Calculated properties

Task: estimate the r2SCAN-D4//ωB97X-D3(BJ) result for the gas-phase DEA reaction AsOF + e⁻ → AsF + O⁻ (remark: not checked against measurements).
Answer: thermochemical onset at 0 K 4.04 eV

Task: estimate the B3LYP-D4/C-PCM result for the first transition state in InP hydrolysis in liquid water, modeled as In-P bond breaking in the In(OH)2(H2O)-PH2 cluster (4 further explicit waters, in pure water, hydrolysis; at this point: 3 H transfers).
Answer: length of the In–P bond to the leaving group 2.535 Å and imaginary frequency magnitude 1107 cm^-1